Calculated properties

crystal & case & theory & remark & result \\
\hline
model SiOCH: methylated a-SiO2, 2.8 Si-CH3 nm⁻², 1.4 OH nm⁻² & MoOCl4 adsorbed, in-plane cell area 1.45 nm² & transition-state theory on r2SCAN+rVV10 & not checked against measurements; one patch of a glass that a learned potential made; the slab may have a lower form & Arrhenius desorption activation energy of the intact molecule at 250 °C 0.69 eV; log10 of the frequency factor for molecular desorption in s⁻¹ at 250 °C 17.4; log10 of the rate constant for non-dissociative desorption in s⁻¹ at 150 °C 9.2; log10 of the rate constant for non-dissociative desorption in s⁻¹ at 250 °C 10.8; log10 of the rate constant for non-dissociative desorption in s⁻¹ at 350 °C 11.9; log10 of the rate constant for non-dissociative desorption in s⁻¹ at 450 °C 12.6 \\
short-circuited ZrN(111)/Al0.75Sc0.25N(0001)/ZrN(111) capacitor with a wurtzite film and Zr-terminated electrodes & single-domain film 8 cation planes thick, atomically sharp contacts, less abundant cation ordered in zigzag chains, rock-salt ZrN strained to match the film, interface at the tail of the polarization vector & r2SCAN+rVV10 & not checked against measurements & d(outermost film cations–first electrode plane) 2.35 Å; electrode rumpling (first atomic layer) 0.01 Å; net charge of the nearer electrode half by Bader partitioning, normalised to interface area 7.07 e/nm²; mean QTAIM charge of the outermost N atoms in the film -2.27 e; maximum protrusion of film nitrogen beyond the film's outermost cations 0.73 Å \\